- Ag2ZrCl6 (space group R-3), (11-20) surface, 9.9 Å film: DFT-HSE06 calculated minimum vertical band gap 3.885 eV
- Sc-Rh-Au compound Sc₅RhAu₄ (space group No. 123), (1 1 0) surface, 9.4 Å thick layer: DFT-PBEsol (remark: doubtful) N(E) within ~0.2 eV of EF 0.782 states/eV per atom
- Rb₂PuO₂Cl₄ (space group No. 12), nitrogen-on-oxygen substitution (NO), with 25% nitrogen: mTASK net spin magnetisation per cell 4.997 Bohr magnetons, largest local spin magnetic moment μ_spin 3.539 Bohr magnetons
- Pd-Au compound Pd₅Au (space group No. 123): DFT-HSE06 N(E) within ~0.4 eV of EF 0.982 states/eV per atom
- lanthanum zirconium chromium nitride LaZr₂CrN₄ (space group No. 11), oxygen-on-nitrogen substitution (ON) (next to 1 Cr), 1 out of 16: DFT-PBEsol substitution energy E_sub -1.8 eV
- Sc₄TiO₄Se₄(1 0 0) surface (space group No. 12), 19.7 Å thick layer: DFT-HSE06 (remark: doubtful) calculated minimum vertical band gap 0.263 eV
- Cd₂SnGeAs₄(1 0 0) surface (space group No. 121), 14.7 Å thick layer: HISS electron affinity χ 4.9 eV
- CdSn2Te3 (space group I4/mmm), (100) surface, 4.4 Å film: DFT-r2SCAN mean distance to the closest neighbouring atom 2.907 Å, slab thickness between the outermost nuclei 4.571 Å, minimum interatomic distance 2.856 Å
- hafnium zinc oxide Hf₃ZnO (space group No. 63), (1 1 0) surface, 9.6 Å thick layer: DFT-HSE06 calculated electronic band gap 0.0 eV
- GdZnAsO(1 0 0) surface (space group No. 129), 7.9 Å thick layer: HSEsol ionisation energy 4.0 eV
- cadmium zinc oxide CdZn₇O₈ (space group No. 25), neutral vacant zinc site (VZn) (site 4 of 4), 32 atoms/cell: DFT-HSE06 calculated max. energy gap near EF 1.051 eV, calculated E_LUMO − E_HOMO 0.121 eV, net spin magnetisation per cell 2 Bohr magnetons, largest local spin magnetic moment μ_spin 0.431 Bohr magnetons
- Sr-Cu-Ga-Al compound SrCuGa₂Al (space group No. 119), silicon-on-gallium substitution (SiGa), 1 out of 10: DFT-r2SCAN substitution energy E_sub -0.1 eV